Calculated properties

Compound, Space group, Case, Theory, Remark, Result
IrPt3Sb8, R-3, "(0001) surface, 11.2 Å film", r2SCAN+rVV10+SOC, doubtful, "near-Fermi-level density of states (DOS, window half-width ≈ 0.2 eV) 0.418 states/eV per atom"
Al3PAs2, "Pm, No. 6", "carbon-for-phosphorus substitution (site 1 of 2), 1 of 8 replaced", TM, doubtful: it includes the strain energy of another functional's geometry, substitution energy E_sub 2.3 eV
CaSc4Pd5, -, "(110)-oriented slab, ca. 9 Å thick, in the ordered crystal's own setting, outermost Ca sites occupied by Ba", DFT-PBEsol, -, mean NN distance 2.716 angstrom; z_max − z_min of the atomic positions 8.549 angstrom; nearest-neighbour distance from a substitution site to the rest of the slab 3.315 angstrom
Ti2GaN, P63/mmc, "Pb substituting for Ti, 1 in 16", DFT-PBEsol, -, substitution energy E_sub 5.3 eV